{"compound": "germanium", "system": "lattice vacancy (V_{Ge}), at the measured lattice, charge 0, atom: Ge with 3 Ge at 2.52 to 2.53 Å, 2.0 Å from the defect", "method": "DFT (r2SCAN)", "remark": "the ground state's spin is unsure", "ground-state Bader charge of Ge [e]": 0.03, "Δq_Bader(Ge) relative to the pristine bulk [e]": 0.03}